Simulation summary

Compound	Symmetry	System	Method	Remark	Result
rhombohedral LaAlO3	-	gallium hopping between interstitial positions, path: the lowest for long-range travel along one line, charge +3	DFT (PBEsol)	rough, as the host's stress is far from linear; a rival form or path lies close; not checked against measurements	migration volume (positive if pressure raises the barrier) 4.8 Å³; slope of the migration barrier with tensile biaxial strain in the (001) plane -237 meV/%; slope of the migration barrier with tensile strain under uniaxial stress along [100] (minimum over orientations) -288 meV/%; slope of the migration barrier with tensile strain under uniaxial stress along [100] (maximum over orientations) 165 meV/%
rock-salt ZrN	Fm-3m	Ag migration by the vacancy mechanism, path: the lowest for long-range travel, on Zr's site, paired with a vacancy of Zr	DFT (PBEsol)	a rival form or path lies close; not checked against measurements	migration volume (positive if pressure raises the barrier) 6.8 Å³; slope of the migration barrier with tensile biaxial strain in the (001) plane (minimum over orientations) -202 meV/%; slope of the migration barrier with tensile biaxial strain in the (001) plane (maximum over orientations) -172 meV/%; slope of the migration barrier with tensile strain under uniaxial stress along [100] (minimum over orientations) -89 meV/%; slope of the migration barrier with tensile strain under uniaxial stress along [100] (maximum over orientations) -64 meV/%
CaF2 (calcium fluoride)	Fm-3m	oxygen hopping between interstitial positions, path: the lowest for long-range travel, charge 0	hybrid DFT (HSE06)	a rival form or path lies close; not checked against measurements	migration volume (positive if pressure raises the barrier) 5.9 Å³; slope of the migration barrier with tensile biaxial strain in the (001) plane (minimum over orientations) -58 meV/%; slope of the migration barrier with tensile biaxial strain in the (001) plane (maximum over orientations) -21 meV/%; slope of the migration barrier with tensile strain under uniaxial stress along [110] (minimum over orientations) -36 meV/%; slope of the migration barrier with tensile strain under uniaxial stress along [110] (maximum over orientations) 25 meV/%
zinc-blende GaP	-	zinc hopping between interstitial positions, path: the lowest for long-range travel, charge 0	hybrid DFT (HSE06)	a rival form or path lies close; not checked against measurements	migration volume (positive if pressure raises the barrier) -1.4 Å³; slope of the migration barrier with tensile biaxial strain in the (001) plane (minimum over orientations) -19 meV/%; slope of the migration barrier with tensile biaxial strain in the (001) plane (maximum over orientations) 65 meV/%; slope of the migration barrier with tensile strain under uniaxial stress along [110] (minimum over orientations) -11 meV/%; slope of the migration barrier with tensile strain under uniaxial stress along [110] (maximum over orientations) 51 meV/%
3C-SiC	-	silicon-vacancy-assisted migration of silicon-site arsenic, path: the lowest for long-range travel, charge 0	DFT (r2SCAN)	a rival form or path lies close; not checked against measurements	migration volume (positive if pressure raises the barrier) 9.7 Å³; slope of the migration barrier with tensile biaxial strain in the (001) plane (minimum over orientations) -279 meV/%; slope of the migration barrier with tensile biaxial strain in the (001) plane (maximum over orientations) -18 meV/%; slope of the migration barrier with tensile strain under uniaxial stress along [110] (minimum over orientations) -149 meV/%; slope of the migration barrier with tensile strain under uniaxial stress along [110] (maximum over orientations) 63 meV/%
zircon (ZrSiO4)	-	bromine hopping between interstitial positions, path: the lowest for long-range travel along one line, charge +1	hybrid DFT (HSE06)	a rival form or path lies close; not checked against measurements	migration volume (positive if pressure raises the barrier) 3.8 Å³; slope of the migration barrier with tensile biaxial strain in the (001) plane -131 meV/%; slope of the migration barrier with tensile strain under uniaxial stress along [100] (minimum over orientations) -197 meV/%; slope of the migration barrier with tensile strain under uniaxial stress along [100] (maximum over orientations) 73 meV/%
α-quartz GeO2	-	platinum hopping between interstitial positions, path: the lowest for long-range travel along one line, charge 0	DFT (PBEsol)	a rival form or path lies close; not checked against measurements	migration volume (positive if pressure raises the barrier) 5.4 Å³; slope of the migration barrier with tensile biaxial strain in the (001) plane -38 meV/%; slope of the migration barrier with tensile strain under uniaxial stress along [100] (minimum over orientations) -28 meV/%; slope of the migration barrier with tensile strain under uniaxial stress along [100] (maximum over orientations) -1 meV/%
Ni	Fm-3m	Co migration by the vacancy mechanism, path: the lowest for long-range travel, on Ni's site, paired with a vacancy of Ni	DFT (PBEsol)	a rival form or path lies close; the same calculation in RPBE missed its lab check	migration volume (positive if pressure raises the barrier) 1.7 Å³; slope of the migration barrier with tensile biaxial strain in the (111) plane (minimum over orientations) -36 meV/%; slope of the migration barrier with tensile biaxial strain in the (111) plane (maximum over orientations) -30 meV/%; slope of the migration barrier with tensile strain under uniaxial stress along [100] (minimum over orientations) -85 meV/%; slope of the migration barrier with tensile strain under uniaxial stress along [100] (maximum over orientations) 33 meV/%